Task: estimate the PBEsol result for Hf at the Sc position in scandium tantalate (ScTaO4) in Pnc2 (1 out of 4) (remark: doubtful).
Answer: ΔE_sub 1.25 eV

Task: estimate the PET-OMAD-S (machine-learned potential) result for As substituting for C (site 5 of 5) in TaSi4C5 in P3m1 (1 in 20).
Answer: ΔE_sub 2.60 eV

Q: What does PBE give for C at the Si position in silica (SiO2) in R32 (1 out of 9)?
A: The ΔE_sub is 6.15 eV.

Q: What does r2SCAN give for Si at the Al position in AlGaAs2 in P-4m2 (biaxial ε∥ = +2% on (001), doping level 1/8) (remark: doubtful: it includes the strain energy of another functional's geometry)?
A: The ΔE_sub is 2.25 eV.